DFT results

crystal  system  theory  Eckart tunneling factor at the highest transition state (100 °C)  Eckart tunneling factor at the highest transition state (200 °C)  Eckart tunneling factor at the highest transition state (300 °C)  Eckart tunneling factor at the highest transition state (400 °C)
gas-phase reaction Si(OCH3)3(CH2CH2CH3) + Si(OH)(OSiH3)3 → Si(OH)(OCH3)2(CH2CH2CH3) + Si(OCH3)(OSiH3)3  second reactant: a molecular model of a lone silanol; surface modeled: silica  ωB97M-V//ωB97X-D3(BJ)  1  1  1  1
gas-phase protolysis Ru(CH2CHCH2)2(cod) + HCl → Ru(CH2CHCH2)(cod)Cl + CH3CHCH2  cod: 1,5-cyclooctadiene  ωB97M-V//ωB97X-D3(BJ)  1.9  1.5  1.3  1.2
gas-phase abstraction from GaF3 by GeH3 to form GaF2 and GeH3F  -  ωB97M-V//ωB97X-D3(BJ)  1  1  1  1